Simulation summary

formula & symmetry & system & method & remark & result \\
\hline
CaZnSi(0001) slab & P6₃/mmc & - & r2SCAN & on (0001), with the saddle 0.26 eV below the gas & dissociative adsorption barrier of gas-phase NH₃ (r2SCAN) 0.00 eV \\
ScTiC₂(011̄2) slab & R3̄m & - & r2SCAN & on the ScTi side of (01−12) & dissociative adsorption barrier of gas-phase NH₃ (r2SCAN) 0.00 eV \\
NiAs-type titanium monoantimonide(101̄0) slab & - & - & r2SCAN & on (10−10), with the saddle 0.46 eV below the gas & dissociative adsorption barrier of gas-phase NH₃ (r2SCAN) 0.00 eV \\
Ga₇Al₉SiAs₁₅(101̄1) slab & R3m & - & r2SCAN & on the Ga2Al2SiAs3 side of (10−11), with the saddle 0.61 eV below the gas & dissociative adsorption barrier of gas-phase NH₃ (r2SCAN) 0.00 eV \\
Ca₃VAs₃(100) slab & Pnma & - & r2SCAN & on (100), N next to Ca, H to As and Ca & dissociative adsorption barrier of gas-phase NH₃ (r2SCAN) 0.16 eV; activation barrier Ea for NH₃(ads) dissociation calculated with the r2SCAN functional 1.00 eV; TS energy for NH₃ bond scission calculated with the r2SCAN meta-GGA 0.16 eV \\
Al2TeS2 & I41md & (110) surface & r2SCAN & on (110), with the saddle 0.47 eV below the gas & dissociative adsorption barrier of gas-phase NH₃ (r2SCAN) 0.00 eV \\
Sr₂Zn₂SnSi(011) slab & Pmmn & - & r2SCAN & on (011), N next to Sr, H to Sn and Sr & dissociative adsorption barrier of gas-phase NH₃ (r2SCAN) 0.10 eV; activation barrier Ea for NH₃(ads) dissociation calculated with the r2SCAN functional 0.87 eV; TS energy for NH₃ bond scission calculated with the r2SCAN meta-GGA 0.1 eV \\
Zr4TaC5 & I4/m & (001) surface & r2SCAN & on (001), N next to Zr, H to C and Zr & dissociative adsorption barrier of gas-phase NH₃ (r2SCAN) 0.08 eV; activation barrier Ea for NH₃(ads) dissociation calculated with the r2SCAN functional 0.91 eV; TS energy for NH₃ bond scission calculated with the r2SCAN meta-GGA 0.08 eV \\
Mn₂Si(001) slab & C2/m & - & r2SCAN & on the Mn side of (001), next to Mn & dissociative adsorption barrier of gas-phase NH₃ (r2SCAN) 0.14 eV; activation barrier Ea for NH₃(ads) dissociation calculated with the r2SCAN functional 1.33 eV; TS energy for NH₃ bond scission calculated with the r2SCAN meta-GGA 0.14 eV; r2SCAN dissociative adsorption energy of NH₃ (adjacent fragments) -0.50 eV \\
Y4GaTe3 & P2/c & (10-1) surface & r2SCAN & on (10−1), with the saddle 0.13 eV below the gas & dissociative adsorption barrier of gas-phase NH₃ (r2SCAN) 0.00 eV \\
ThGeO(130) slab & Cmcm & - & r2SCAN & on (130), with the saddle 0.09 eV below the gas & dissociative adsorption barrier of gas-phase NH₃ (r2SCAN) 0.00 eV \\
LiCa2Ge3 & Pnnm & (010) surface & r2SCAN & on (010), N next to Ca, H to Ca and Ge & dissociative adsorption barrier of gas-phase NH₃ (r2SCAN) 0.36 eV; activation barrier Ea for NH₃(ads) dissociation calculated with the r2SCAN functional 1.13 eV; TS energy for NH₃ bond scission calculated with the r2SCAN meta-GGA 0.36 eV; r2SCAN dissociative adsorption energy of NH₃ (adjacent fragments) -0.14 eV \\